Computed values

formula	case	method	remark	size of the quadrupole coupling C_Q of ²H (mean over the 6 sites where it's bonded to 1 In and 1 Zn) [MHz]
reduced-density amorphous InGaZnO4 (ρ = 5.24 g cm⁻³)	H on metal at an O vacancy holding one H (charge -1; with two electrons trapped on metals)	DFT-r2SCAN	such values missed their lab check, which had only other elements; a learned potential made the glass; some sites may ionize in a larger cell; some sites include a lasting rearrangement of the glass; most sites are probably less stable than at charge +1	0.062